| Crystal | Case | Method | Remark | Result |
|---|---|---|---|---|
| the aqueous cleavage of the Si-Si bond of SiH2F-SiH3 (a cluster model of silicon) by HF2⁻ | 3 further explicit waters, etchant at 1 mol/L, associative path | LC-ωPBE-D3(BJ)/SMD//B3LYP-D4 | this method missed its lab check; no saddle was found, so a constrained structure stands in for it | ΔG of TS1 for Si-F bond formation at 25 °C with respect to the separate reactants 31.3 kJ/mol |
| OH⁻ attack on a GeH2(SiH3)-SiH3 cluster representing SiGe with Ge–Si bond rupture in aqueous medium | 3 additional explicit water molecules, 1 M etchant, direct pathway without adduct formation | LC-ωPBE-D3(BJ)/SMD//B3LYP-D4 | this method missed its lab check; no saddle was found, so a constrained structure stands in for it | first-step Gibbs energy barrier relative to the infinitely separated reactants (Ge–O bond making, Ge–Si bond breaking and H transfer, 25 °C) 135.7 kJ/mol |
| water-induced Si–Ge bond scission in aqueous SiH2(GeH3)-GeH3 (a molecular model of SiGe) | extra explicit H2O: 3, medium: pure water, mechanism: associative | LC-ωPBE-D3(BJ)/SMD//B3LYP-D4 | this method missed its lab check; in ωB97M-V/SMD it lies below a neighboring minimum, so is no barrier from that side | relative Gibbs free energy of TS1 (Si-O bond forming and 2 H transfers, 25 °C, separated reactants set to zero) 116.6 kJ/mol |
| aqueous silicon nitride etch step in which water breaks the Si-N bond of the model cluster SiF3-N(SiH3)2 with the help of F⁻ | associative pathway, 3 additional explicit waters, etchant concentration 1 mol/L | ωB97M-V/SMD//B3LYP-D4 | this method missed its lab check; no saddle was found, so a constrained structure stands in for it; in ωB97M-V/SMD it lies below a neighboring minimum, so is no barrier from that side | ΔG of TS1 for Si-F bond formation at 25 °C with respect to the separate reactants 25.7 kJ/mol |
| splitting of SiH(GeH3)(SiH3)-SiH3 (a cluster standing in for SiGe) at its Si-Si bond by HF in water | associative pathway, 3 additional explicit waters, etchant concentration 1 mol/L | r²SCAN-D4/SMD//B3LYP-D4 | this method missed its lab check; in ωB97M-V/SMD it lies below a neighboring minimum, so is no barrier from that side | relative Gibbs free energy of TS1 (Si-F bond forming and 2 H transfers, 25 °C, separated reactants set to zero) 75.9 kJ/mol |
| Si-C bond breaking by HF2⁻ in the water-solvated SiF3-CH3 cluster model of a low-permittivity organosilicate | no further explicit waters, etchant at 1 mol/L, associative path | ωB97M-V/SMD//B3LYP-D4 | this method missed its lab check; no saddle was found, so a constrained structure stands in for it; in ωB97M-V/SMD it lies below a neighboring minimum, so is no barrier from that side; with so few waters the separated reactants lie too high, so the etchant seems too reactive | ΔG of TS1 for Si-F bond formation at 25 °C with respect to the separate reactants 23.5 kJ/mol |
| Ge-H bond cleavage in GeH(SiH3)F-H (SiGe cluster model) by aqueous HF2⁻ | associative pathway, 3 additional explicit waters, etchant concentration 1 mol/L | r²SCAN-D4/SMD//B3LYP-D4 | this method missed its lab check; no saddle was found, so a constrained structure stands in for it | ΔG of TS1 for Ge-F bond formation at 25 °C with respect to the separate reactants 27.1 kJ/mol |
| Zn–O cleavage by H3PO4(aq) in Zn(OH)(H2O)2–OZn(OH)(H2O)2 (In, Ga, Zn or Sn oxide model cluster, e.g. for IGZO or ITO) | 3 extra explicit H2O, [etchant] = 1 M, incoming ligand coordinates to the metal first | PBE0-D3(BJ)/SMD//B3LYP-D4 | this method missed its lab check; in ωB97M-V/SMD it lies below a neighboring minimum, so is no barrier from that side; includes the metal's uptake of water; the metal may hold too few waters; forms with a further bridge, which can be much lower, were left out | ΔG of TS1 for Zn-O bond formation at 25 °C with respect to the separate reactants -67.1 kJ/mol |
| wet chemical oxidation of the Ge-Si bond in SiGe (cluster model GeH(GeH3)(SiH3)-SiH3) by aqueous H2O2 | multistep oxidation in 1 M etchant with 3 extra explicit solvent waters | ωB97M-V/SMD//B3LYP-D4 | this method missed its lab check; no saddle was found, so a constrained structure stands in for it | Gibbs energy of the first transition state relative to the separated reactants (Si-O forms, Ge-Si breaks and 2 H transfers, 25 °C) 112.5 kJ/mol |
| Ge–H bond rupture by F⁻(aq) in the Ge model cluster GeH(GeH3)F–H | associative pathway, 3 additional explicit waters, etchant concentration 1 mol/L | r²SCAN-D4/SMD//B3LYP-D4 | this method missed its lab check; no saddle was found, so a constrained structure stands in for it; in ωB97M-V/SMD it lies below a neighboring minimum, so is no barrier from that side | ΔG of TS1 for Ge-F bond formation at 25 °C with respect to the separate reactants 32.9 kJ/mol |
| cleavage of the Si–Si bond in the Si cluster model SiF3-SiH3 by aqueous OH⁻ | associative pathway, 3 additional explicit waters, etchant concentration 1 mol/L | PBE0-D3(BJ)/SMD//B3LYP-D4 | this method missed its lab check; no saddle was found, so a constrained structure stands in for it | ΔG of TS1 for Si-O bond formation at 25 °C with respect to the separate reactants 43.8 kJ/mol |
| Si-N bond scission by aqueous H3PO4 in Si(NH2)F2-NHSiH3 (a model cluster for Si3N4) | associative pathway, 3 additional explicit waters, etchant concentration 1 mol/L | ωB97M-V/SMD//B3LYP-D4 | this method missed its lab check; the vibrations don't confirm a saddle | ΔG of TS1 for Si-O bond formation at 25 °C with respect to the separate reactants 35.8 kJ/mol |
| aqueous SiF3-OSi(OH)F2 + H3PO4 reaction (Si–O cleavage, SiO2 cluster model) | associative pathway, 3 additional explicit waters, etchant concentration 1 mol/L | LC-ωPBE-D3(BJ)/SMD//B3LYP-D4 | this method missed its lab check; the vibrations don't confirm a saddle | ΔG‡(TS1) vs. separated reactants (Si–O formation + H transfer, 25 °C) 29.9 kJ/mol |
| aqueous cleavage of the Ti-N bond of Ti(NH2)3-NHTi(NH2)3 (a cluster model of a nitrogen-rich nitride of Ti) by H2O2 (keeping its O-O bond) | 3 extra explicit H2O, [etchant] = 1 M, incoming ligand coordinates to the metal first | PBE0-D3(BJ)/SMD//B3LYP-D4 | this method missed its lab check; in ωB97M-V/SMD it lies below a neighboring minimum, so is no barrier from that side; includes the metal's uptake of water; the metal may hold too few waters; forms with a further bridge, which can be much lower, were left out | ΔG‡(TS1) vs. separated reactants (Ti–O formation + H transfer, 25 °C) -337.4 kJ/mol |
| OH⁻ attack on a Si(OSiH3)2F-OSiH3 cluster representing SiO2 with Si–O bond rupture in aqueous medium | associative pathway, 3 additional explicit waters, etchant concentration 1 mol/L | DLPNO-CCSD(T)/CBS//B3LYP-D4 plus ωB97M-V/SMD solvation | this method missed its lab check; no saddle was found, so a constrained structure stands in for it | ΔG of TS1 for Si-O bond formation at 25 °C with respect to the separate reactants 48.7 kJ/mol |
| aqueous-phase Ge–H bond breaking by the OH⁻ ion in GeH(GeH3)F-H (a molecular model of germanium) | associative pathway, 3 additional explicit waters, etchant concentration 1 mol/L | ωB97M-V/SMD//B3LYP-D4 | this method missed its lab check; no saddle was found, so a constrained structure stands in for it; in ωB97M-V/SMD it lies below a neighboring minimum, so is no barrier from that side | ΔG of TS1 for Ge-O bond formation at 25 °C with respect to the separate reactants 29.6 kJ/mol |
| the aqueous cleavage of the Si-F bond of SiH(SiH3)2-F (a cluster model of silicon after a halogen's etch) by acid hydrolysis with H3O⁺ | 3 further explicit waters, etchant at 1 mol/L, associative path | LC-ωPBE-D3(BJ)/SMD//B3LYP-D4 | this method missed its lab check; no saddle was found, so a constrained structure stands in for it; probably too high, as the hydronium must stay beside the bond | ΔG of TS1 for Si-O bond formation at 25 °C with respect to the separate reactants 71.2 kJ/mol |
| aqueous oxidation of the Si-Si bond of Si(OSiH3)2(SiH3)-SiH3 (a cluster model of silicon under its native oxide) by H2O2 | multistep oxidation in 1 M etchant with 3 extra explicit solvent waters | ωB97M-V/SMD//B3LYP-D4 | this method missed its lab check; in ωB97M-V/SMD it lies below a neighboring minimum, so is no barrier from that side | ΔG‡(TS1) vs. separated reactants (Si–O formation + H transfer, 25 °C) 66.7 kJ/mol |
| Si–H bond-breaking reaction of the model silicon cluster SiH(SiH3)2-H with water in the aqueous phase | extra explicit H2O: 4, medium: pure water, mechanism: associative | DLPNO-CCSD(T)/CBS//B3LYP-D4 plus ωB97M-V/SMD solvation | this method missed its lab check; in ωB97M-V/SMD it lies below a neighboring minimum, so is no barrier from that side | relative Gibbs free energy of TS1 (Si-O bond forming and 2 H transfers, 25 °C, separated reactants set to zero) 132.8 kJ/mol |
| the aqueous cleavage of the Si-H bond of Si(OSiH3)3-H (a cluster model of silicon's native oxide) by F⁻ | 3 further explicit waters, etchant at 1 mol/L, associative path | r²SCAN-D4/SMD//B3LYP-D4 | this method missed its lab check; in ωB97M-V/SMD it lies below a neighboring minimum, so is no barrier from that side | ΔG of TS1 for Si-F bond formation at 25 °C with respect to the separate reactants 34.0 kJ/mol |
| wet-etch step in which liquid water breaks the Si-C bond of Si(OH)2F-CH2SiH3 (cluster model for SiC or SiCO) | extra explicit H2O: 3, medium: pure water, mechanism: associative | ωB97M-V/C-PCM//B3LYP-D4 | this method missed its lab check; in ωB97M-V/SMD it lies below a neighboring minimum, so is no barrier from that side | relative Gibbs free energy of TS1 (Si-O bond forming and 3 H transfers, 25 °C, separated reactants set to zero) 89.0 kJ/mol |
| the aqueous cleavage of the Si-N bond of SiF3-NHSiH3 (a cluster model of silicon nitride) by NH2OH (by its O) | 3 further explicit waters, etchant at 1 mol/L, associative path | r²SCAN-D4/SMD//B3LYP-D4 | this method missed its lab check; no saddle was found, so a constrained structure stands in for it | ΔG of TS1 for Si-O bond formation at 25 °C with respect to the separate reactants 23.2 kJ/mol |
| breaking of the Ge-O bond in a cluster model of GeO2, GeF3-OGe(OH)3, by HF with H3O⁺ participation in the aqueous phase | 3 extra explicit H2O, [preassociated etchant] = 1 M, associative mechanism | ωB97M-V/SMD//B3LYP-D4 | this method missed its lab check; in ωB97M-V/SMD it lies below a neighboring minimum, so is no barrier from that side | ΔG of TS1 for Ge-O bond formation at 25 °C with respect to the separate reactants 25.9 kJ/mol; G(TS3, H transfer) − G(isolated reactants) at 25 °C -48.5 kJ/mol |
| water-induced Si–O bond scission in aqueous Si(OH)3-OSi(OH)3 (a molecular model of SiO2) | extra explicit H2O: 4, medium: pure water, mechanism: associative | PBE0-D3(BJ)/SMD//B3LYP-D4 | this method missed its lab check; in ωB97M-V/SMD it lies below a neighboring minimum, so is no barrier from that side | relative Gibbs free energy of TS1 (Si-O bond forming and 2 H transfers, 25 °C, separated reactants set to zero) 67.1 kJ/mol; Gibbs free energy ΔG at 25 °C of the second transition state, in which the Si–O bond breaks and H is transferred, referenced to infinitely separated reactants 69.8 kJ/mol |